Computed values

amorphous SiO2 with 4.1 OH per nm², band of the O-H stretch of OH bonded to Si (2 modes per cell) at the reacting site before the step O-H* + SiMe3(NC4H8) → O-SiMe2(NC4H8)* + CH4, 1.5 nm² cell
functional: DFT-PBEsol
remark: not checked against measurements; one small patch, and a learned potential made the glass; rough, from few k-points
IIR per cell (in-plane, x + y): 110 km/mol

otherwise H-covered Si(110), band of the Ge-Si stretch of SiH3 bonded to Ge (one mode per cell) at the reacting site after the step SiH4(g) → SiH3* + H* (at two bonded surface atoms (bare Ge and bare Ge)), 1.3 nm² cell
functional: rev-vdW-DF2
remark: not checked against measurements; the product may have lower forms
IR band intensity per simulation cell (electric field along the surface normal): 0.0 km/mol

AlN(10-10) with 1 ML OH atop surface Al and 1 ML H atop surface N (one per site), band of the bend of NH bonded to three Al (the lower in wavenumber of 2 such; one mode per cell) at the reacting site before the step O-H* + HfCl4 → O-HfCl3* + HCl, computational cell 0.9 nm² in area
functional: HSE06-D3(BJ)
remark: not checked against measurements; this method's intensities are noisy here, and weak ones by twofold or more
IR band intensity per simulation cell (electric field along the surface normal): 1.1 km/mol

O/Mo(110) (2×1), 0.5 ML in threefold hollow sites, band of the in-plane vibration of H bonded to three Mo (the lower in wavenumber of 2 such; one mode per cell) at the reacting site after the step H2S → SH* + H* (H2S dissociates at a bond to H), computational cell 1.1 nm² in area
functional: rev-vdW-DF2
remark: not checked against measurements; the product may have lower forms
IR band intensity per simulation cell (electric field along the surface normal): 0.1 km/mol

β-Si₃N₄(0001) with 6.0 NH₂/nm² and 6.0 NH/nm², band of the Mo-N stretch of N bonded to Mo and Si (mixed with the twist of NH2 bonded to two Si; Si-N stretch of N bonded to Mo and Si; one mode per cell) at the reacting site after the step N-MoF5* + N2H4 → N-MoF4(NHNH2)* + HF (earlier: MoF6 binds at N-H and loses F as HF; one surface proton had also moved), computational cell 1.5 nm² in area
functional: DFT-PBEsol
remark: not checked against measurements; the product may have lower forms
IR band intensity per simulation cell (electric field along the surface normal): 180 km/mol

hydroxylated (-111) surface of monoclinic HfO₂ with 2.3 terminal OH/nm² and 2.3 bridging OH/nm², band of the O-H stretch of hydrogen-bonded OH bonded to two Hf (3 modes per cell) at the reacting site before the step O-H* + TiCl4 → O-TiCl3* + HCl, computational cell 1.3 nm² in area
functional: DFT-PBEsol
remark: not checked against measurements
IR band intensity per simulation cell (electric field along the surface normal): 140 km/mol

pristine Ru(0001), band of the C-H stretch of CH3 bonded to N (the lower in wavenumber of 2 such; 2 modes per cell) at the reacting site before the step NMe2* → NMe* + CH3* (earlier: NMe2 is adsorbed alone), computational cell 1.0 nm² in area
functional: DFT-PBEsol
remark: not checked against measurements
IR band intensity per simulation cell (electric field along the surface normal): 17 km/mol

OH-terminated amorphous InGaZnO₄ (6.9 OH nm⁻²), band of the In-O stretch of OH bonded to Ga and In (mixed with the skeletal bend at OH bonded to Ga and In; skeletal bend at Mo bonded to Cl and four O; one mode per cell) at the reacting site before the step O-MoO2Cl* + H2O → O-MoO2(OH)* + HCl (earlier: MoO2Cl2 binds at O-H and loses Cl as HCl), computational cell 1.2 nm² in area
functional: r2SCAN+rVV10
remark: not checked against measurements; one small patch, and a learned potential made the glass; less sure, as it couples to atoms that were held
IR band intensity per simulation cell (electric field along the surface normal): 2.2 km/mol